Crystal, Space group, Case, Method, Result
AlAuTi, P63/mmc, -, DFT (LDA), DOS within ~0.2 eV of EF 0.947 states/eV per atom
Sn2PtLaSi, I4mm, -, HISS, DOS within ~0.2 eV of EF 0.194 states/eV per atom
Al2La4O, I4/mmm, -, DFT (r2SCAN), DOS within ~0.2 eV of EF 0.687 states/eV per atom
NiIrZrSi2, I-4m2, at the lattice parameters of ZrCoNiSi2, hybrid DFT (HSE06), DOS within ~0.2 eV of EF 0.398 states/eV per atom
Sn3Ge2C, I-4m2, -2% uniaxial strain along [001], optB88-vdW, DOS within ~0.2 eV of EF 0.119 states/eV per atom
half-Heusler MgCuSb, F-43m, -, DFT-PBEsol, DOS within ~0.2 eV of EF 0.144 states/eV per atom; direction-averaged ωp 2.866 eV; ⟨ρλ⟩ (orientational average) 40.22 10⁻¹⁶ Ω m²
AlZr2O, P63/mmc, -, WC, DOS within ~0.2 eV of EF 0.652 states/eV per atom
CuAgLaSr, F-43m, -, r2SCAN+SOC, DOS within ~0.2 eV of EF 0.755 states/eV per atom; Fermi velocity averaged over the Fermi surface 4.243 10⁵ m/s
Mo4TaNb, Cmm2, -, hybrid DFT (HSE06), DOS within ~0.2 eV of EF 0.436 states/eV per atom
Al3Ti4, I4/mmm, -, HSE12s, DOS within ~0.2 eV of EF 0.884 states/eV per atom
Al2CuBa2, R-3m, -, optB86b-vdW, DOS within ~0.2 eV of EF 0.884 states/eV per atom
IrRuMoMg, F-43m, at the lattice parameters of MgTaRuIr, PBEsol+SOC, DOS within ~0.2 eV of EF 1.275 states/eV per atom; largest local magnetic moment (spin contribution) 0.000 μ_B